DFT results

Task: estimate the ωB97X-D3(BJ) result for the product complex of the gas-phase ligand exchange Co(Me-amd)2 + AlH3 → CoH(Me-amd) + AlH2(Me-amd) (quartet; Me-amd: N,N'-dimethylacetamidinate).
Answer: MBO of the extra N–Al bond between the two reactants 0.78, sum of Hirshfeld atomic charges Σq over the fragment from reactant 1 0.11 e and net spin population on the first reactant fragment 2.83